Within HSE, an O vacancy holding one H in amorphous In-Ge oxide (In:Ge = 5:1) (mean over sites) (remark: a learned potential made the glass; not checked against measurements) is found to have an insertion energy per H into the vacancy from H2 gas, empty charge state 0, filled charge state +1, E_F = CBM (negative means favourable) of -0.48 eV and an insertion energy per H into the vacancy from H2 gas, empty charge state +2, filled charge state +1, E_F = CBM (negative means favourable) of -0.12 eV.